First-principles data

Within DD-r2SCAN, Br on O's site in bixbyite In2O3 (space group Ia-3) (in its lowest form at each charge) (remark: not checked against measurements) is found to have a relaxation volume (charge +3, Fermi level at the valence band top) of 19.8 Å³, a relaxation volume (charge +3, Fermi level at the conduction band bottom) of 36.9 Å³, a slope of the formation energy with tensile biaxial strain in the (001) plane (charge +3, Fermi level at the valence band top, minimum over orientations) of -279 meV/%, a slope of the formation energy with tensile biaxial strain in the (001) plane (charge +3, Fermi level at the valence band top, maximum over orientations) of -152 meV/%, a slope of the formation energy with tensile strain under uniaxial stress along [110] (charge +3, Fermi level at the valence band top, minimum over orientations) of -102 meV/% and a slope of the formation energy with tensile strain under uniaxial stress along [110] (charge +3, Fermi level at the valence band top, maximum over orientations) of -25 meV/%. P on Si's site next to a vacancy of C in 4H-SiC (space group P63mc) (in its lowest form at each charge) was studied in r2SCAN (remark: not checked against measurements), where its relaxation volume (charge +1, Fermi level at the valence band top) equals -1.7 Å³, its relaxation volume (charge +1, Fermi level at the conduction band bottom) equals -1.3 Å³, its slope of the formation energy with tensile biaxial strain in the (001) plane (charge +1, Fermi level at the valence band top) equals 222 meV/% and its slope of the formation energy with tensile strain under uniaxial stress along [100] (charge +1, Fermi level at the valence band top) equals 89 meV/%. Oxygen-site fluorine paired with an interstitial hydrogen atom in alpha-Al$_2$O$_3$ (global-minimum configuration found for each charge state) was studied in r2SCAN (remark: the pair may not be bound; not checked against measurements), where its relaxation volume (charge +2, Fermi level at the valence band top) equals 7.1 Å³, its relaxation volume (charge +2, Fermi level at the conduction band bottom) equals 23.0 Å³, its slope of the formation energy with tensile biaxial strain in the (001) plane (charge +2, Fermi level at the valence band top) equals 60 meV/%, its slope of the formation energy with tensile strain under uniaxial stress along [100] (charge +2, Fermi level at the valence band top, minimum over orientations) equals 10 meV/% and its slope of the formation energy with tensile strain under uniaxial stress along [100] (charge +2, Fermi level at the valence band top, maximum over orientations) equals 28 meV/%. Within DD-r2SCAN, Ta on Si's site in beta-Si3N4 (space group P63/m) (in its lowest form at each charge) (remark: the spin is unsure; not checked against measurements) is found to have a relaxation volume (charge -1, Fermi level at the valence band top) of 11.5 Å³, a relaxation volume (charge -1, Fermi level at the conduction band bottom) of 9.2 Å³, a slope of the formation energy with tensile biaxial strain in the (001) plane (charge -1, Fermi level at the valence band top) of -238 meV/%, a slope of the formation energy with tensile strain under uniaxial stress along [100] (charge -1, Fermi level at the valence band top, minimum over orientations) of -158 meV/% and a slope of the formation energy with tensile strain under uniaxial stress along [100] (charge -1, Fermi level at the valence band top, maximum over orientations) of 8 meV/%. Indium-site arsenic in InP (global-minimum configuration found for each charge state) was studied in r2SCAN, where its relaxation volume (charge +1, Fermi level at the valence band top) equals -2.5 Å³, its relaxation volume (charge +1, Fermi level at the conduction band bottom) equals 11.2 Å³, its slope of the formation energy with tensile biaxial strain in the (001) plane (charge +1, Fermi level at the valence band top) equals 10 meV/% and its slope of the formation energy with tensile strain under uniaxial stress along [110] (charge +1, Fermi level at the valence band top) equals 5 meV/%. P on Si's site in α-quartz SiO2 (space group P3221) (in its lowest form at each charge) was studied in DD-r2SCAN (remark: not checked against measurements), where its relaxation volume (charge -1, Fermi level at the valence band top) equals 7.7 Å³, its relaxation volume (charge -1, Fermi level at the conduction band bottom) equals -13.0 Å³, its slope of the formation energy with tensile biaxial strain in the (001) plane (charge -1, Fermi level at the valence band top) equals -84 meV/%, its slope of the formation energy with tensile strain under uniaxial stress along [100] (charge -1, Fermi level at the valence band top, minimum over orientations) equals -54 meV/% and its slope of the formation energy with tensile strain under uniaxial stress along [100] (charge -1, Fermi level at the valence band top, maximum over orientations) equals -24 meV/%. Within r2SCAN, an interstitial copper atom in Si (global-minimum configuration found for each charge state) is found to have a relaxation volume (charge 0) of 4.1 Å³, a slope of the formation energy with tensile biaxial strain in the (001) plane (charge 0) of -31 meV/% and a slope of the formation energy with tensile strain under uniaxial stress along [110] (charge 0) of -15 meV/%. Within r2SCAN, Ga on Ti's site next to a vacancy of Ti in C54 TiSi2 (space group Fddd) (in the lowest form on its migration path) (remark: not checked against measurements) is found to have a relaxation volume of -0.2 Å³. Within PBEsol, S on N's site in rock-salt ZrN (space group Fm-3m) (remark: not checked against measurements) is found to have a relaxation volume of 10.6 Å³, a slope of the formation energy with tensile biaxial strain in the (001) plane of -288 meV/% and a slope of the formation energy with tensile strain under uniaxial stress along [100] of -121 meV/%. Within r2SCAN, an interstitial titanium atom in GaAs (global-minimum configuration found for each charge state) is found to have a relaxation volume (charge +2, Fermi level at the valence band top) of 16.3 Å³, a relaxation volume (charge +2, Fermi level at the conduction band bottom) of 51.8 Å³, a slope of the formation energy with tensile biaxial strain in the (001) plane (charge +2, Fermi level at the valence band top) of -85 meV/%, a slope of the formation energy with tensile strain under uniaxial stress along [110] (charge +2, Fermi level at the valence band top, minimum over orientations) of -45 meV/% and a slope of the formation energy with tensile strain under uniaxial stress along [110] (charge +2, Fermi level at the valence band top, maximum over orientations) of -38 meV/%. Hafnium-site silicon paired with an interstitial hydrogen atom in HfO$_2$ (space group Pca2$_1$) (global-minimum configuration found for each charge state) was studied in r2SCAN (remark: not checked against measurements), where its relaxation volume (charge -1, Fermi level at the valence band top) equals 7.5 Å³, its relaxation volume (charge -1, Fermi level at the conduction band bottom) equals 5.7 Å³, its slope of the formation energy with tensile biaxial strain in the (001) plane (charge -1, Fermi level at the valence band top) equals -169 meV/% and its slope of the formation energy with tensile strain under uniaxial stress along [100] (charge -1, Fermi level at the valence band top) equals -33 meV/%. Within RPBE, an interstitial fluorine atom in Ir (minimum-energy geometry along the jump path) (remark: the same calculation in PBEsol missed its lab check) is found to have a relaxation volume of 15.2 Å³. Aluminum-site magnesium paired with the aluminum vacancy in AlN (global-minimum configuration found for each charge state) was studied in r2SCAN (remark: the spin is unsure; not checked against measurements), where its relaxation volume (charge 0) equals 10.3 Å³, its slope of the formation energy with tensile biaxial strain in the (001) plane (charge 0) equals -241 meV/%, its slope of the formation energy with tensile strain under uniaxial stress along [100] (charge 0, minimum over orientations) equals -87 meV/% and its slope of the formation energy with tensile strain under uniaxial stress along [100] (charge 0, maximum over orientations) equals -85 meV/%. An interstitial fluorine atom in Cu (minimum-energy geometry along the jump path) was studied in RPBE (remark: the same calculation in PBEsol missed its lab check), where its relaxation volume equals 18.5 Å³. Hafnium-site magnesium paired with an interstitial hydrogen atom in HfZrO$_4$ (space group Pc) (chemically ordered alloy, most stable configuration at every charge state) was studied in DD-r2SCAN (remark: the pair may not be bound; not checked against measurements), where its relaxation volume (charge -3, Fermi level at the valence band top) equals 6.4 Å³, its relaxation volume (charge -3, Fermi level at the conduction band bottom) equals -0.1 Å³, its slope of the formation energy with tensile biaxial strain in the (001) plane (charge -3, Fermi level at the valence band top) equals -43 meV/% and its slope of the formation energy with tensile strain under uniaxial stress along [100] (charge -3, Fermi level at the valence band top) equals 70 meV/%. Within r2SCAN, Cr on Al's site in NiAl (space group Pm-3m) is found to have a relaxation volume (216-site supercell) of 1.6 Å³, a distance from the defect atom to the nearest Ni atom of 2.52 Å, a Bader charge of the Cr defect atom of 0.69 e and a local magnetic moment of the Cr defect atom along the cell's of 3.03 μB. Hf on Ga's site in β-Ga2O3 (space group C2/m) (in its lowest form at each charge) was studied in r2SCAN (remark: not checked against measurements), where its relaxation volume (charge +1, Fermi level at the valence band top) equals 7.7 Å³, its relaxation volume (charge +1, Fermi level at the conduction band bottom) equals 14.9 Å³, its slope of the formation energy with tensile biaxial strain in the (001) plane (charge +1, Fermi level at the valence band top) equals -120 meV/% and its slope of the formation energy with tensile strain under uniaxial stress along [100] (charge +1, Fermi level at the valence band top) equals -18 meV/%. Off-center F on the Ru site in Ru (space group P6$_3$/mmc) was studied in r2SCAN (remark: another form has nearly the same energy), where its relaxation volume (216-site supercell) equals -0.1 Å³, its distance from the defect atom to the nearest Ru atom equals 2.26 Å, its displacement of the F defect atom from the center of its site equals 0.67 Å and its Bader charge of the F defect atom equals -0.70 e. Zinc-site lithium paired with the oxygen vacancy in InGaZnO$_4$ (space group P2/m) (cation-ordered phase, lowest-total-energy configuration at each defect charge) was studied in DD-r2SCAN (remark: not checked against measurements), where its relaxation volume (charge +1, Fermi level at the valence band top) equals -1.2 Å³, its relaxation volume (charge +1, Fermi level at the conduction band bottom) equals 2.5 Å³, its slope of the formation energy with tensile biaxial strain in the (001) plane (charge +1, Fermi level at the valence band top) equals -12 meV/% and its slope of the formation energy with tensile strain under uniaxial stress along [100] (charge +1, Fermi level at the valence band top) equals -17 meV/%. Within DD-r2SCAN, germanium-site gallium in rutile GeO$_2$ (space group P4$_2$/mnm) (global-minimum configuration found for each charge state) (remark: not checked against measurements) is found to have a relaxation volume (charge 0) of 4.1 Å³. Gallium-site manganese in GaN (global-minimum configuration found for each charge state) was studied in r2SCAN (remark: not checked against measurements), where its relaxation volume (charge -1, Fermi level at the valence band top) equals 3.9 Å³, its relaxation volume (charge -1, Fermi level at the conduction band bottom) equals -1.8 Å³, its slope of the formation energy with tensile biaxial strain in the (001) plane (charge -1, Fermi level at the valence band top) equals -45 meV/% and its slope of the formation energy with tensile strain under uniaxial stress along [100] (charge -1, Fermi level at the valence band top) equals -15 meV/%. Within r2SCAN, a native carbon interstitial in diamond (C) (global-minimum configuration found for each charge state) (remark: the spin is unsure) is found to have a relaxation volume (charge 0) of 10.8 Å³, a slope of the formation energy with tensile biaxial strain in the (001) plane (charge 0, minimum over orientations) of -722 meV/%, a slope of the formation energy with tensile biaxial strain in the (001) plane (charge 0, maximum over orientations) of -191 meV/%, a slope of the formation energy with tensile strain under uniaxial stress along [110] (charge 0, minimum over orientations) of -356 meV/% and a slope of the formation energy with tensile strain under uniaxial stress along [110] (charge 0, maximum over orientations) of -94 meV/%. Within r2SCAN, hafnium on the silicon site in HfSi$_2$ (space group Cmcm) (4-fold Wyckoff position with m2m site symmetry, lowest form of this kind found) is found to have a relaxation volume (108-site supercell) of 12.5 Å³ and a Bader charge of the antisite Hf atom of 0.89 e. Interstitial N in Al3Sc (space group Pm-3m) was studied in r2SCAN, where its relaxation volume (216-site supercell) equals 4.9 Å³, its distance from the defect atom to the nearest Al atom equals 2.02 Å and its Bader charge of the N defect atom equals -2.69 e.